Simulation summary

Crystal, Symmetry, System, Theory, Wavenumber of the lowest-lying optical phonon at the Brillouin zone centre (negative if imaginary) [cm⁻¹]
MgB2C2, I4/mcm, -, PBEsol, 77.19
monoclinic Bi₂Ni, C2/m, +2.4% [001] uniaxial strain, HSE06, 48.32